First-principles data

## low-density amorphous InGaZnO4 (5.53 g/cm³), O atom (bonded to 2 In and 1 Ga; 3.83 Å from the defect) at an O vacancy holding one H (charge +1; as H on metal; the missing O was bonded to 4 In; nearest metals In at 2.2 Å, In at 2.3 Å, In at 2.5 Å, In at 2.5 Å and Ga at 3.5 Å)
DFT (r2SCAN) results
remark: not checked against measurements; a learned potential made the glass; without the cell's charged background, about 0.2 eV higher per unit of positive charge; with the core hole its sign may differ
O 1s binding energy shift without final-state effects, relative to the O average in the defect-free film: 0.29 eV
initial-state O 1s core-level shift (CLS) from the same atom's binding energy in the pristine structure: 0.14 eV